At the DFT-HSE06 level, a F-on-O substitution (F_O) (site 6 of 8) in HfTi2GeO8 (Pmm2) (1 out of 32) (remark: doubtful: it includes the strain energy of another functional's geometry) shows a substitution energy of -0.04 eV.

According to r2SCAN+D3(BJ)-ATM, SrRh2Zn (R-3m) has an enthalpy of formation of -0.32 eV per atom.

According to DFT-HSE06, Ti5CuNi2 (I4/mmm) (remark: doubtful: the cell and its end members may not have kept one structure) has an alloy formation enthalpy from the Im-3m parent compounds Ti5Ni3 and Ti5Cu3 of -0.222 meV per atom.

At the DFT-PBEsol level, Au substituting for Pd in WIr2Pd (P-6m2) (under +0.75% of biaxial strain in the (0001) plane, 11.1% Au) shows a lattice parameter a of 2.775 Å, a c of 8.871 Å, an average nearest-neighbor distance at the 12-coordinate dopant site of 2.805 Å and a volumetric strain based on volume per atom of 0.244 %.